First-principles data

Q: What does r²SCAN+rVV10 give for ThPd5Ag2 (space group I4/mmm)?
A: The E_f is -0.6 eV atom⁻¹.